r²SCAN run on NbP (P-6m2) (remark: doubtful: it includes the strain energy of another functional's geometry) finished: E_form = -1.05 eV atom⁻¹